Calculated properties

formula	symmetry	system	functional	remark	result
AlI₃ on aluminum-terminated γ-TiAl(110) with a pre-existing iodine coverage of 6.6 atoms per nm²	-	1.37 nm² surface supercell	r2SCAN+rVV10//rev-vdW-DF2	the same calculation in rev-vdW-DF2 missed its lab check on clean surfaces; the surface itself rearranges; the layer rearranges into a higher form than its reference, and a lower one may exist; an adsorbed state may be short-lived; may include a further rebuilding of the surface; the slab's lower magnetic state isn't used	adsorption energy (negative if bound) 0.47 eV
bare (0001) surface of α-Al₂O₃	-	reaction AlCl3* + NMe3(g) → AlCl3(NMe3)* at a top Al atom (originally bonded to 3 O), surface unit cell of 1.37 nm²	HSE06-D3(BJ)//r2SCAN+rVV10	not checked against measurements; a state may be metastable	reaction energy of the ligand's uptake 1.30 eV
bare wurtzite ZnO(10-10)	-	ordered monolayer of the carboxylic acid C12H24O2 (R-COOH → RCOO* + H*, R = undecyl, H* on a surface anion), 4.47 molecules per nm², 3 per cell	rev-vdW-DF2	-	number of gauche bonds in the tails 0 per cell; mean number of bonds to the surface 1.33 per molecule; mean bond length from the molecule's O to the surface's Zn 1.96 Å
OH-covered a-InGaZnO₄ with 6.9 OH nm⁻²	-	reaction O-H* + Ta(NMe2)5 → O-Ta(NMe2)4* + HNMe2 (first ligand exchange), surface cell area 1.16 nm²	r2SCAN+rVV10	not checked against measurements; one patch of a glass that a learned potential made	adsorption energy before reaction (negative if bound) -1.90 eV
amorphous In-Ga-Zn oxide (In:Ga:Zn = 5:1:3)	-	O atom (bonded to 2 In and 1 Zn; 3.59 Å from the defect) at an O vacancy holding two H (charge +2; as one H on metal and a hydroxyl; the missing O was bonded to 2 In and 2 Zn; nearest metals In at 1.9 Å, Zn at 2.1 Å, Zn at 2.2 Å, In at 2.6 Å and Zn at 3.7 Å)	r2SCAN	not checked against measurements; a learned potential made the glass; without the cell's charged background, about 0.2 eV higher per unit of positive charge; with the core hole its sign may differ	initial-state O 1s binding-energy shift (relative to its element's mean in the defect-free film) -0.05 eV; initial-state O 1s binding-energy shift (relative to the same atom without the defect) 0.06 eV
cubic SrTiO3	Pm-3m	Co on Sr's site	r2SCAN with HSE06 band edges	this method missed its lab check	highest stable charge 3 e; lowest stable charge -1 e
zinc-blende Si₀.₅Ge₀.₅	F-43m	platinum incorporated on the silicon sublattice (Pt(Si)), ordered alloy, charge state +2	r2SCAN	such values missed their lab check; one k-point can split like atoms by about 0.3 eV	initial-state Ge 2p binding-energy shift from the perfect crystal (mean over 3 atoms 2.4 Å from the defect's centre, the lower in value of 2 sorts there) 0.70 eV; initial-state Ge 2p binding-energy shift from the perfect crystal (one atom 2.4 Å from the defect's centre, the higher in value of 2 sorts there) 0.87 eV
the gas-phase reaction HfEt(OMe)3 → HfH(OMe)3 + C2H4	-	-	PBE0-D3(BJ)	not checked against measurements	activation entropy at 298 K and 1 bar (one step) -16 J/(mol K)
SiH₃N(CH₃)₂* → N(CH₃)₂* + SiH₃* step on Si-terminated C54 TiSi₂(111) at an F pre-coverage of 13.2 nm⁻²	-	1.36 nm² surface supercell	harmonic transition-state theory on r2SCAN+rVV10//rev-vdW-DF2	the same calculation in rev-vdW-DF2 missed its lab check on clean surfaces' barriers; the layer has a lower arrangement that the search missed; the barrier may be too high, as the path starts above the reactants' lowest state; the surface itself rearranges; counts from the reactant's rearranged layer; the top may be too high, as its layer is in a higher form than the reactant's; the search may have missed a lower arrangement of the layer; may include a further rebuilding of the surface; the layer is metastable; any barrier to entering the layer is left out; may be too fast, as any rise to the separated fragments isn't counted	log10 of the reaction probability per collision from the gas (300 °C, if the layer doesn't block it) -6.9
Rh	Fm-3m	F randomly substituted for Rh, 5.8 defects per 100 lattice sites	PBEsol	many defects may have changed form on relaxing	typical distance from F to the nearest F 2.55 Å; typical distance from F to the nearest Rh 2.21 Å; typical distance from Rh to the nearest Rh 2.63 Å
P42/nmc-phase Hf₀.₅Zr₀.₅O₂ whose cation sites are 6.25% Lu and whose O sites are 1.56% vacant, the vacancies compensating the dopant	-	film constrained in plane to the (111) net of the polar phase, biaxially strained by 0%, own lowest-energy orientation, alloy modeled by one Hf₁₅Zr₁₅Lu₂O₆₃ SQS	HSE06 on r2SCAN+rVV10 geometries	the same calculation in r2SCAN+rVV10 missed its lab check	energy relative to the polar Pca21 film 28.5 meV per formula unit
uptake of one C₄H₇NO₄ molecule by [Zr(OH)₄(H₂O)₂](aq) to produce [Zr(C₄H₅NO₄)(OH)₂(H₂O)₂](aq) with loss of 2 H₂O	-	ligand, in any protonation state: iminodiacetate	DLPNO-CCSD(T)/CBS//B3LYP-D4 plus ωB97M-V/SMD solvation with no outer waters	not checked against measurements, and ωB97M-V/SMD's mean absolute error on binding constants is 9.3 log units	log10 of the equilibrium constant at 25 °C 15.8
anatase TiO₂ (101) (bulk I41/amd, free-standing slab, 6 cation layers)	-	1 Si_Ti in a bare 2×1 cell of 39 Å², dopants in the first cation layer	r2SCAN+rVV10	not checked against measurements; the k-mesh can miss a band edge	ionisation energy (face near the dopants) 7.89 eV; ionisation energy (far face) 7.71 eV; electron affinity (face near the dopants) 5.27 eV; electron affinity (far face) 5.09 eV; calculated band gap (counting any surface states) 2.62 eV
bare (110)-oriented copper surface	-	ordered monolayer of the thiol C8H18S (R-SH → RS* + ½ H2, R = octyl), 5.58 molecules/nm², 1 per cell	rev-vdW-DF2	this kind of calculation missed its lab check; without the metal adatoms that real thiolates bind; such tilts were far too large	tilt of the tails from the surface normal 23 degrees
β-Ga₂O₃	-	hafnium–vacancy complex (Hf(Ga)–v(Ga)), charge -1, spin 1/2, on the Ga site with 4 O at a mean 1.84 Å and the Ga site with 4 O at a mean 1.84 Å, about Cs symmetry, nucleus: Ga with 4 O at 1.83 to 1.86 Å, 4.28 Å from the atom with the most spin	HSE06	this charge is never the stable one; the isotropic part lacks core polarization	isotropic ⁶⁹Ga hyperfine coupling a -4.45 MHz; axial ⁶⁹Ga hyperfine coupling b (A∥ = a + 2b) 0.30 MHz
TiRu	Pm-3m	solute Be atoms, chemical potentials bounded by the elemental phases or spontaneous vacancy formation, competing compounds not considered	RPBE on r2SCAN geometries	the same calculation in r2SCAN missed its lab check; this route is in doubt	equilibrium activation energy of diffusion by Ru vacancies, from its most stable site (Ru-rich) 8.23 eV; equilibrium activation energy of diffusion by Ru vacancies, from its most stable site (Ti-rich) 4.75 eV